Calculated properties

At the rev-vdW-DF2 level, CH$_{3}$O adsorbed on the (211) face of rhodium already covered with 1.7 cyclopentadienyl ligands per square nanometer (1.78 nm² cell) (remark: the search may have missed a lower arrangement of the layer) shows a Bader charge on the adsorbate (net) of -0.45 e, an adsorption-induced work function change of -0.06 eV and an ω$_{max}$ of the adsorbate (harmonic) of 2960 cm^-1.

At the rev-vdW-DF2 level, CoCl$_{2}$ adsorbed on the Si-terminated CoSi$_{2}$(111) surface pre-covered by 10.8 H nm⁻² (1.12 nm² cell) shows a Bader charge on the adsorbate (net) of -1.12 e, an adsorption-induced work function change of 0.25 eV and an ω$_{max}$ of the adsorbate (harmonic) of 284 cm^-1.